DFT-PBEsol gives Rb2GeClI3 [Immm] a volume of 39.2 Å³/atom. PBEsol+D3(BJ) predicts that BiAg2SbF8 [#139] has a volume of 14.4 Å³/atom. DFT-PBEsol predicts that TaNb2Si2 [P4/mbm] has a volume of 15.5 Å³/atom. DFT-PBEsol predicts that SiCo3Ge2 [#191] has a volume of 13.1 Å³/atom. DFT-r2SCAN predicts that Zn4Hg8Se6Te3S3 [#8] has a volume of 27.6 Å³/atom. DFT-HSE06 gives Zn4Ag4Li [#139] a volume of 15.9 Å³/atom. EAM (force field) gives AgNiCoAl [#47] (remark: doubtful: it relaxed to a cell whose proportions differ from the given one's by over 8%) a volume of 14.3 Å³/atom. PET-MAD-S 1.6 (machine-learned potential) predicts that Hf2Ta3Si4 [P21/c] has a volume of 16.2 Å³/atom. SevenNet-0 (machine-learned potential) predicts that Pt2RhMg3 [#164] has a volume of 15.6 Å³/atom. DFT-r2SCAN gives AlInAg2Sc4 [#166] a volume of 20.6 Å³/atom. DFT-HSE06 gives CrMnBa2P4O14 [#1] a volume of 13.4 Å³/atom. PET-OMat-S (machine-learned potential) predicts that Al4CuAgNi2 [#25] has a volume of 13.8 Å³/atom.